{"formula": "amorphous multicomponent oxide with In, Ga and Zn cations in a mole ratio of 1:3:2", "case": "24 Zn atoms, pristine, quenched model 3", "xc": "HSE06 on r²SCAN geometries", "remark": "such values missed their lab check; a learned potential made the glass", "⁶⁷Zn C_Q magnitude averaged over all sites [MHz]": 22.8, "magnitude of the ⁶⁷Zn quadrupole coupling constant C_Q averaged over the 15 atoms with 4 O nearest neighbors [MHz]": 21.8, "magnitude of the ⁶⁷Zn quadrupole coupling constant C_Q averaged over the 7 atoms with 5 O nearest neighbors [MHz]": 17.5}
{"formula": "gas-phase AsHI fragmenting into AsI and atomic hydrogen", "xc": "B2GP-PLYP-D3(BJ)//ωB97X-D3(BJ)", "remark": "not checked against measurements", "D_0 [eV]": 2.66}
{"formula": "monoclinic Hf₀.₅Zr₀.₅O₂, space group P21/c, with Te substituted on 12.5% of the cation sublattice", "case": "relaxed lattice parameters and positions (zero stress), one Hf₁₄Zr₁₄Te₄O₆₄ SQS, no configurational averaging", "xc": "r²SCAN+rVV10", "average effective coordination number of O": 3.3, "mean bond length around O [angstrom]": 2.133}
{"formula": "Pt adsorbed on free-standing monolayer 1T-HfS₂", "xc": "HSE", "remark": "depends on the cell's size; such values missed their lab check", "trap level Et − Ev (1-/0) [eV]": 2.28, "trap depth Ec − Et (1-/0) [eV]": -0.10, "defect level ε(0/-1) with respect to the vacuum level [eV]": -4.78, "trap level Et − Ev (2-/1-) [eV]": 2.70, "trap depth Ec − Et (2-/1-) [eV]": -0.51, "defect level ε(-1/-2) with respect to the vacuum level [eV]": -4.36}
{"formula": "oxygen vacancy near the a-HfO₂/a-InGa₃Zn₂O₈ interface", "case": "site with 2 Ga and 1 Hf neighbors in amorphous InGa₃Zn₂O₈, 1.4 Å away from interface 1, electron chemical potential at the a-InGa₃Zn₂O₈ VBM, with respect to O₂ molecules", "xc": "HISS", "remark": "one site in one model; includes a wider rearrangement of the stack; not converged with the cell's size; not checked against measurements", "E_form(q = 0) [eV]": 2.55}
{"formula": "aqueous oxidation of the Si-Si bond of SiH2(SiH3)-SiH3 (a cluster model of silicon) by H2O2 with H3O⁺", "case": "+3 explicit H2O, [preassociated etchant] = 1 M, one-step oxidation", "xc": "r²SCAN-D4/SMD//B3LYP-D4", "remark": "this method missed its lab check; the change with temperature is unreliable", "per-bond log10 TST rate (rate in s⁻¹) for 1 M preassociated etchant at T = 80 °C": -0.4}
{"formula": "0.25 ML O(fcc)/Ir(111)-(2×2)", "case": "surface O atom (bonded to Ir, and to Si of the adsorbate; 0.8 Å above the adsorbate-free surface's top heavy atom) beside reacted Si(OEt)4 (split into C6H15O3Si (on Ir and O) and C2H5O (on Ir)), coverage = 0.98/nm2", "xc": "r²SCAN on r²SCAN+rVV10 geometries", "remark": "other products may be lower", "ground-state Bader charge of O [e]": -1.30, "Bader charge on O in the core-hole state, including the charge of the hole [e]": -0.82}
{"formula": "gas-phase reaction Co(acac)2 + H2 → CoH(acac) + Hacac", "case": "acac: acetylacetonato", "xc": "ωB97M-V//PBE0-D3(BJ)", "remark": "not checked against measurements; the saddle lies below the separated products; oxidative addition wasn't searched", "enthalpy of activation, ΔH‡, at T = 298 K for a single step, with separated reactants as the zero of enthalpy [kJ mol⁻¹]": 130.7, "Gibbs free energy of activation at 298 K and 1 bar (one step, relative to separated reactants) [kJ mol⁻¹]": 158, "Gibbs free energy of activation at 500 K and 1 bar (one step, relative to separated reactants) [kJ mol⁻¹]": 179, "Gibbs free energy of activation at 700 K and 1 bar (one step, relative to separated reactants) [kJ mol⁻¹]": 201}
{"formula": "gas-phase reaction Rh(CH2CHCH2)(CO)2 → Rh(CO)2 + CH2CHCH2", "xc": "ωB97M-V//PBE0-D3(BJ)", "remark": "not checked against measurements", "heat of reaction, ΔH, at 298 K [kJ mol⁻¹]": 320.7}
{"formula": "interstitial hydrogen in amorphous gallium zinc oxide (Ga:Zn = 2:1)", "case": "N = 168 atoms, sample 5, EF − E_CBM = 0, with respect to ½H₂", "xc": "HSE", "remark": "a learned potential made the glass; not checked against measurements; includes a lasting rearrangement of the glass", "formation energy of a hydroxyl with two nearby trapped electrons at the most stable site in charge state -1 [eV]": -0.59}
{"formula": "gas-phase reaction Mo(MeCp)(CO)(NO) + Si(NH2)4 → MoH(NHSi(NH2)3)(MeCp)(CO)(NO)", "case": "second reactant: a molecular model of an amino group; surface modeled: silicon nitride", "xc": "ωB97M-V//ωB97X-D3(BJ)", "Eckart tunnelling factor κ at 100 °C for the highest TS": 1, "Eckart tunnelling factor κ at 200 °C for the highest TS": 1, "Eckart tunnelling factor κ at 300 °C for the highest TS": 1, "Eckart tunnelling factor κ at 400 °C for the highest TS": 1}
{"formula": "amorphous multicomponent oxide with In, Ga and Zn cations in a mole ratio of 10:1:1", "case": "O atom (bonded to 4 In; 3.75 Å from the defect) at interstitial H (charge -1; as a hydroxyl; nearest metals In at 2.6 Å, In at 2.7 Å, In at 2.7 Å, In at 2.8 Å and In at 2.9 Å)", "xc": "r²SCAN", "remark": "not checked against measurements; a learned potential made the glass; it may ionize in a larger cell; metals trap two of the electrons, and in HSE06 such forms are almost never as stable as charge +1; without the cell's charged background, about 0.2 eV higher per unit of positive charge; with the core hole its sign may differ", "initial-state chemical shift of the O 1s binding energy from its mean in the defect-free film [eV]": 0.41, "initial-state O 1s core-level binding energy shift relative to the same atom in the defect-free structure [eV]": 0.12}
{"formula": "H-terminated Si(100)-(2×1) (one H per dimer atom)", "case": "C atom (in CH3; bonded to 3 H, and to Si of the surface) of reacted ZnMe2 (split into CH3Zn (on Si) and CH3 (on Si)), coverage = 0.85/nm2", "xc": "r²SCAN on r²SCAN+rVV10 geometries", "remark": "other products may be lower", "ground-state Bader charge of C [e]": -0.70, "Bader charge on C in the core-hole state, including the charge of the hole [e]": -1.41, "Bader electrons gained by the adsorbate upon core-hole creation (overestimates the charge transfer)": 0.30}
{"formula": "a-InGaZnO₄ model prepared by cooling at 3 K/ps", "case": "O atom (bonded to 1 In, 1 Ga and 2 Zn at 1.83 to 2.12 Å), pristine, quenched model 1", "xc": "LAK on r²SCAN geometries", "remark": "such values missed their lab check; a learned potential made the glass", "nuclear quadrupole coupling constant C_Q of ¹⁷O [MHz]": -2.88}
{"formula": "slab model of the monoclinic ZrO₂ (1̄01) surface (P21/c, free-standing, 8 cation layers)", "case": "2 O removed per 35 Å² of each surface, with 2 F added in place of each", "xc": "r²SCAN+rVV10", "remark": "not checked against measurements; the k-mesh can miss a band edge", "electron affinity (EA) based on the bulk conduction band edge, averaged over the top and bottom surfaces [eV]": 4.41}
{"formula": "gas-phase reaction AlCl3(NH3) → AlCl3 + NH3", "xc": "a collision-limit estimate on PBE0-D3(BJ)", "remark": "not checked against measurements", "log10 k∞ (s⁻¹), upper bound, 200 °C": -0.2, "log10 k∞ (s⁻¹), upper bound, 300 °C": 2.9, "log10 k∞ (s⁻¹), upper bound, 400 °C": 5.0}
{"formula": "ZrCp(NMe2)3 adsorbed on hydroxylated wurtzite ZnO(10-10), with 3.0 terminal OH, 3.0 bridging OH and 3.0 H2O per nm²", "case": "coverage 0.75 per nm², reacted: ZrC11H24N3 (with H from the surface, on O)", "xc": "rev-vdW-DF2//r²SCAN+rVV10", "remark": "not checked against measurements; other products may be lower", "reactive adsorption energy relative to the gas-phase molecule (negative = exothermic) [eV]": -1.29}
{"formula": "rhombohedral YOF", "sg": "R-3m", "case": "S on F's site, in the growth that favours it most, with chemical potentials relative to the elements of -0.01 eV for S and -3.85 eV for F", "xc": "r²SCAN with HSE06 band edges", "remark": "not checked against measurements", "formation energy at the VBM for charge state +2 [eV]": -0.30, "formation energy at the VBM for charge state +1 [eV]": 1.15, "formation energy at the VBM for charge state 0 [eV]": 3.79, "formation energy at the VBM for charge state -1 [eV]": 5.92, "defect formation energy with EF halfway between the VBM and CBM [eV]": 2.61}
{"formula": "a-Si₃N₄ slab terminated by NH₂ (4.3 nm⁻²) and NH (4.3 nm⁻²)", "case": "dichlorobis(cyclopentadienyl)hafnium adsorbed on a full inhibitor layer of acetylacetone (enol) (bound by Hacac + NH2* → C5H7O2* + NH3; 3.4 per nm²), less one molecule per cell,, 1.16 nm² slab cell, gas phase at 10 Pa", "xc": "transition-state theory on rev-vdW-DF2//r²SCAN+rVV10", "remark": "not checked against measurements; one patch of a glass that a learned potential made; the slab has a lower form; with estimated vibrations", "log10 θeq of the intact molecule at 250 °C, neglecting reactions": -5.9}
{"formula": "layer of F adatoms on the Si-terminated (111) surface of C54-phase TiSi₂", "case": "A = 1.36 nm²", "xc": "rev-vdW-DF2", "remark": "the surface itself rearranges", "Φ at 4.4 adsorbates per nm² [eV]": 5.33, "layer-averaged Bader charge of the adsorbates at a surface density of 4.4 nm⁻² [e]": -0.86, "Φ at 6.6 adsorbates per nm² [eV]": 5.72, "layer-averaged Bader charge of the adsorbates at a surface density of 6.6 nm⁻² [e]": -0.86, "Φ at 8.8 adsorbates per nm² [eV]": 5.86, "layer-averaged Bader charge of the adsorbates at a surface density of 8.8 nm⁻² [e]": -0.86}
{"formula": "alpha-GeTe", "sg": "R3m, rhombohedral", "case": "substitutional Li on the Ge site (Li(Ge))", "xc": "r²SCAN+rVV10", "net atomic charge of Li from Bader analysis, defect charge state -1 [e]": 0.89}
{"formula": "gaseous Al(OH2)⁻", "case": "rearranged, anion of: aquaaluminium", "xc": "ωB97M-V//ωB97X-D3(BJ)", "multiplicity of the electronic ground state": 1}
{"formula": "amorphous In-Ga-Zn oxide (In:Ga:Zn = 3:1:2)", "case": "O atom (bonded to 1 In, 1 Ga and 1 Zn; 3.79 Å from the defect) at an O vacancy (charge 0; the missing O was bonded to 1 In and 3 Zn; nearest metals In at 1.7 Å, Zn at 2.0 Å, Zn at 2.3 Å, Zn at 2.5 Å and Zn at 3.4 Å)", "xc": "r²SCAN", "remark": "not checked against measurements; a learned potential made the glass; it may ionize in a larger cell; with the core hole its sign may differ", "initial-state chemical shift of the O 1s binding energy from its mean in the defect-free film [eV]": -0.46, "initial-state O 1s core-level binding energy shift relative to the same atom in the defect-free structure [eV]": 0.02}
{"formula": "bare Al(111)", "case": "N atom (bonded to 2 C and Si, and to Al of the surface) of intact adsorbed SiMe3(NMe2), coverage 0.91 per nm²", "xc": "PBEsol ΔSCF on r²SCAN+rVV10 geometries", "remark": "not checked against measurements; the hole is probably overscreened in this small cell", "N 1s BE shift from N attached to 2 C and one Si in TMSDMA vapor, after addition of the adsorbate-free substrate's work function [eV]": 0.40}
{"formula": "adsorbed Ta cluster of size n = 6 on Ru(0001)", "case": "adsorption only, no surface reaction", "xc": "r²SCAN+rVV10", "remark": "this method missed its lab check; a larger cell may hold a lower, longer shape", "energy of the heaped or upright form less the flat-lying form [eV]": 1.57}
{"formula": "a Ga dangling bond (backed by three N) with added Cl near the interface of SiO2 on the polar faces of GaN", "case": "0.7 Å into the GaN from interface 1, the Ga face, (0001), of GaN against SiO2", "xc": "HISS", "remark": "one site in one model; a metastable level in HSE06; a lower structure may be missing; the passivant also bonds to other atoms; the passivant doesn't stay bonded at the defect; the defect moves or rebonds away from this site; the same calculation in HSE06 missed its lab check", "+2/+1 CTL relative to the GaN VBM [eV]": 0.71}
{"formula": "Au at the fcc Cu Σ9 (221)[11̄0] symmetric tilt GB", "case": "solute concentration at the boundary of 1 atom/0.77 nm²", "xc": "r²SCAN", "remark": "this method missed its lab check", "lowest segregation energy, referenced to a substitutional site in bulk Cu (negative values favour segregation) [eV]": -0.23}
{"formula": "wet chemical oxidation of the Ga-As bond in GaAs (cluster model GaCl₂(H₂O)-AsH₂) by aqueous Br₂", "case": "stepwise oxidative pathway, 1 M etchant, 3 added explicit waters", "xc": "PBE0-D3(BJ)/SMD//B3LYP-D4", "remark": "this method missed its lab check; includes the metal's uptake of water; the metal may hold too few waters", "ΔG of the reactant complex vs. separated reactants (25 °C) [kJ mol⁻¹]": -1.1, "Gibbs energy of the first transition state relative to the separated reactants (As-Br forms and Br-Br breaks, 25 °C) [kJ/mol]": 4.8, "Gibbs energy of the first intermediate relative to the separated reactants (with the bond whole and no new group other than water on the metal after the oxidant has split, 25 °C) [kJ/mol]": -127.8, "Gibbs energy of the second transition state relative to the separated reactants (As-O forms, As-Br breaks and H transfer, 25 °C) [kJ/mol]": -25.1, "Gibbs energy of the second intermediate relative to the separated reactants (with the bond whole and no new group other than water on the metal after the oxidant has split, 25 °C) [kJ/mol]": -135.1, "Gibbs energy of the third intermediate relative to the separated reactants (with the bond whole and no new group other than water on the metal after the oxidant has split, 25 °C) [kJ/mol]": -140.4}
{"formula": "sapphire (Al₂O₃)", "case": "substitutional Nb on the Al site (Nb(Al)), most favourable atomic arrangement for each defect charge", "xc": "DD-r²SCAN", "remark": "the supercell may bias an open shell's anisotropy; not checked against measurements", "lowest principal value of the defect elastic dipole, q = +1, Fermi energy at the valence-band maximum (expansion positive) [eV]": 12.5, "median eigenvalue of Pij for q = +1 and EF = Ev (positive = lattice expansion) [eV]": 15.2, "P1 in the +1 charge state for EF = Ev (elastic dipole principal values ordered P1 ≥ P2 ≥ P3, positive for dilatation of the crystal) [eV]": 19.9}
{"formula": "layered hexagonal (held flat) GaN with Sc on 66.7% of the cation sites", "case": "stress-free, one quasi-random Sc32Ga16N48 cell", "xc": "r²SCAN+rVV10", "average effective coordination number of Sc": 4.8, "mean bond length around Sc [angstrom]": 2.147, "average effective coordination number of Ga": 4.3, "mean bond length around Ga [angstrom]": 2.042, "average effective coordination number of N": 4.6, "mean bond length around N [angstrom]": 2.111}
{"formula": "InF₃ (011̄2)", "case": "reaction In* + CO(g) → In(CO)* at a top In atom (originally bonded to 6 F), cell area 1.17 nm²", "xc": "ωB97M-V//r²SCAN+rVV10", "remark": "not checked against measurements", "reaction energy ΔE for taking up the ligand [eV]": -0.25}
{"formula": "NH/TiN(111) (1 ML, adsorbed at the next-layer N sites)", "case": "bis(ethylcyclopentadienyl)ruthenium adsorbed, supercell area of 0.93 nm²", "xc": "rev-vdW-DF2//r²SCAN+rVV10", "remark": "not checked against measurements", "energy change on adsorption of the intact molecule (negative if bound) [eV]": -0.88}